First-principles data

r²SCAN+U+rVV10 run on CoSiF6·6H2O (space group P-1) finished: shear modulus G = 12.1 GPa, Young modulus = 29.7 GPa, Poisson's coefficient ν = 0.23, density = 2.28 g/cm3, bulk modulus B = 18.4 GPa, universal elastic anisotropy (A_U) = 1.2; vs measured: CoSiF6(H2O)6 (phase not stated): density = 2.113 g/cm³ (292 K)
r²SCAN+U run on NbVO4 (space group P21/c) finished: shear modulus G = 101 GPa, Young modulus = 264 GPa, Poisson's coefficient ν = 0.30, density = 5.17 g/cm3, bulk modulus B = 218 GPa, universal elastic anisotropy (A_U) = 1.5